Calculations on LaBaPSe in R3m with MACE-MPA-0+D3(BJ) (machine-learned potential) yield a bulk modulus of 56 GPa.